| Formula | Case | Theory | Wiberg bond order from Au to the ligand's carboxyl O | Wiberg bond order from Au to water |
|---|---|---|---|---|
| [Au(C2HO4)(H2O)] in water | linear, singlet, ligand bound by 1 carboxyl O, protonated at carboxyl O; ligand, in any protonation state: oxalate | ωB97M-V/SMD//B3LYP-D4 with no outer waters | 0.37 | 0.30 |